DFT results

Calculations on Ga4AlIn3As6Sb2 (Cm) with N12 (remark: doubtful: it includes the strain energy of another functional's geometry) yield an energy of mixing ΔE_mix (reference states: Ga2Al2As3Sb and Ga2In2As3Sb, both in space group Cmm2) of 6.619 meV/atom.